{"formula": "amorphous HfO2 between TaN(001) electrodes with 4.8 more O per nm²", "case": "N atom (bonded to 5 Ta at 2.02 to 2.32 Å; 2.3 Å from the defect's centre; 1.4 Å into the electrode from the electrode's outer plane) at interstitial O (3.2 Å into the electrode from the electrode's outer plane) in a stack", "xc": "LAK ΔSCF on r2SCAN geometries", "remark": "atoms' shifts narrowly missed their lab check; one small model of the interface; the stack has a lower, rebuilt form; includes a wider rearrangement of the stack", "core-level N 1s binding energy (from the Fermi level, calibrated to one measured line) [eV]": 396.84, "core-level N 1s binding-energy shift (relative to the mean line inside the electrode without the defect) [eV]": -1.13}
{"formula": "free-standing (101)-oriented film of polar orthorhombic HfO2 (Pmn21, 6 cation layers thick)", "case": "orientation indexed to a 3.4 × 5.1 × 3.8 Å cell, 1 H2O taken up at each surface in every 26 Å² lateral cell, face naming from the as-cut polarization", "xc": "LDA on r2SCAN+rVV10 geometries", "remark": "the same calculation in r2SCAN+rVV10 missed its lab check; the film left that phase as it relaxed, and what it became depends on the search; rough, as the bare film leaves this phase", "energy change from the bare film (per H2O taken up, negative if favorable) [eV]": -2.072}
{"formula": "O diffusion along the coincidence interface of Ir(111) with N-terminated TiN(111)", "case": "matched at 16:13 surface cells, rotated by 13.9°, TiN strained by 0.8% and 0.8%", "xc": "r2SCAN", "remark": "this method missed its lab check; an idealized interface", "energy of the substitutional O above the most stable state of O there [eV]": 0.82}
{"formula": "the reaction 3 MoO2Br2(g) + 4 NH3(g) → Mo(s) + 2 MoOBr3(g) + 2 H2(g) + 2 N2(g) + 4 H2O(g)", "xc": "RPBE//rev-vdW-DF2", "remark": "this method missed its lab check, putting depositions too far uphill", "electronic reaction energy [eV]": 4.02, "reaction free energy with each gas at 1 bar (200 °C) [eV]": 1.45, "reaction free energy with each gas at 1 bar (300 °C) [eV]": 1.02, "reaction free energy with each gas at 1 bar (400 °C) [eV]": 0.58}
{"formula": "β-Ga2O3", "case": "sulfur-hydrogen pair (S_O–H_i), O site in a shell of 3 Ga, mean radius 1.91 Å, charge states +2 and +1 with net moments of 1 μB and 0 μB respectively", "xc": "r2SCAN", "remark": "one charge is never the lowest (negative U); the pair isn't bound at some charges; from an extrapolated curve; such values missed their lab check", "relaxation energy (charge +2, from the geometry of charge +1) [eV]": 0.73, "Huang Rhys factor (charge +2, from the geometry of charge +1)": 21}
{"formula": "one Pt adatom at the triangular-microfaceted B step of the Hf(0001) surface", "xc": "RPBE", "remark": "the same calculation in r2SCAN+rVV10 missed its lab check on barriers", "hopping barrier on the upper terrace [eV]": 0.329, "barrier for descending the step by exchange, from its upper edge [eV]": 0.852, "Ehrlich-Schwoebel barrier by exchange (descent saddle less terrace saddle) [eV]": 0.470}
{"formula": "α-cristobalite SiO2(101) slab bearing 4.9 single silanols (≡Si-OH) per square nanometer of surface", "case": "band of the O-H stretch of hydrogen-bonded OH bonded to Si (the higher in wavenumber of 2 such; one mode per cell) at the reacting site after the step O-H* + SiMe3(NC4H8) → O-SiMe2(NC4H8)* + CH4, cell area 1.6 nm²", "xc": "r2SCAN+rVV10", "remark": "such values missed their lab check in r2SCAN+rVV10; the product may have lower forms; rough for a hydrogen-bonded group", "anharmonic wavenumber (Morse estimate) [cm-1]": 3330}
{"formula": "alpha-Al2O3", "case": "lanthanum-hydrogen pair (La_Al–H_i), charge 0, spin 1/2, about C1 symmetry, nucleus: Al with 6 O at 1.86 to 1.98 Å and 1 H at 1.90 Å, 1.9 Å from the atom with the most spin", "xc": "DD-PBE0 on HSE06 geometries", "remark": "this charge is never the stable one", "quadrupole coupling eQVzz/h of ²⁷Al [MHz]": 2.30, "net spin on the atom (in its Voronoi cell) [electrons]": 0.003}